According to r2SCAN+rVV10, the reaction O-Ni(C5H5)* + H2 → O-NiH* + CpH (co-reactant's ligand exchange; following O-H* + NiCp2 → O-Ni(C5H5)* + CpH; the grafted Ni is bonded to one O of the surface) on α-cristobalite SiO2(101) with 4.9 single silanols per nm² (1.63 nm² cell) has a Ni-H bond length of the newly formed bond in the product of 1.52 angstrom.